Computed values

Crystal  Symmetry  Case  Functional  Remark  Theoretical band gap [eV]  measured
AsTaO4  Pmn2_1  -  PBE0@PBE  -  4.1  -
Ga2InMn9  P-62m  -  LDA  -  0.0  -
AuRbSe  Cmcm  -  WC  doubtful: it relaxed to a cell whose proportions differ from the given one's by over 8%  1.7  -
Al2PSb  R3m  -  PBEsol  -  0.4  -
ReMo2TaS8  Pmm2  ε_biax = +1% in the (010) plane  HSE06@PBE  -  1.0  -
AlGaY2N4  P3m1  -  PBEsol  -  1.4  -
w-BN  P63mc  -1% biaxial strain in the (11-20) plane  non-SCC DFTB (tight binding)  -  8.8  unstrained BN (hexagonal, P63/mmc): band gap 6.4 eV (approximate)
TiTa3P4  Pm-3m  -  PBEsol  -  0.0  -
MgSnO2  Imma  ε_biax = +3% in the (001) plane  rev-vdW-DF2  -  1.6  -
SnSi2Ge3  I-4m2  -  HSE06  -  0.8  -
NbSeTe  P6_3mc  lattice fixed to that of MoSeTe  LDA  -  0.0  -
zinc telluride (ZnTe)  F-43m  -  GW (G0W0 from PBE)  -  2.0  band gap 2.26 eV (cubic, 300 K)
WV2CN2  Amm2  ε_biax = +4.5% in the (001) plane  r²SCAN  -  0.0  -
GaSc3N4  Cmmm  lattice fixed to that of Sc3InN4  WC  -  0.6  -
cubic potassium calcium trichloride  -  -  LAK  -  5.4  -
Li2PbIn  Fm-3m  -  PBEsol+D3(BJ)  -  0.0  -